Calculated properties

1. the aqueous equilibrium [Hf(C2H5NO2)(OH)4(H2O)] + C2H5NO2 ⇌ [Hf(C2H4NO2)2(OH)2(H2O)] + 2 H2O, ligand, in any protonation state: glycinate: LC-ωPBE-D3(BJ)/SMD//B3LYP-D4 with no outer waters (remark: not checked against measurements, and ωB97M-V/SMD's mean absolute error on binding constants is 8.1 log units) logarithmic equilibrium constant log K at 25 °C 7.3
2. aqueous speciation reaction [ZrCl$_{3}$(OH)(H$_{2}$O)$_{2}$] + Cl⁻ + H⁺ = [ZrCl$_{4}$(H$_{2}$O)$_{2}$] + H$_{2}$O: ωB97M-V/SMD//B3LYP-D4 with 12 explicit outer waters (remark: not checked against measurements, and ωB97M-V/SMD's mean absolute error on binding constants is 1.8 log units) logarithmic equilibrium constant log K at 25 °C -5.4, standard Gibbs free energy of reaction at 25 °C 31.1 kJ mol⁻¹
3. 1:1 complex formation in water (B(OH)$_{3}$ + C$_{3}$H$_{4}$O$_{4}$ ⇄ B(C$_{3}$H$_{3}$O$_{4}$)(OH)$_{2}$(H$_{2}$O)), ligand, in any protonation state: malonate: ωB97M-V/SMD//B3LYP-D4 with 12 explicit outer waters plus a DLPNO-CCSD(T) correction found without them (remark: not checked against measurements, and ωB97M-V/SMD's mean absolute error on binding constants is 1.8 log units) logarithmic equilibrium constant log K at 25 °C -3.8
4. reaction [WO(O$_{2}$)$_{2}$(H$_{2}$O)$_{2}$] + H$_{2}$O$_{2}$ ⇌ [WO(HO$_{2}$)(H$_{2}$O$_{2}$)(O$_{2}$)(OH)] + H$_{2}$O in aqueous solution, ligand, in any protonation state: peroxide: LC-ωPBE-D3(BJ)/SMD//B3LYP-D4 with no outer waters (remark: not checked against measurements, and ωB97M-V/SMD's mean absolute error on binding constants is 8.1 log units) logarithmic equilibrium constant log K at 25 °C -5.8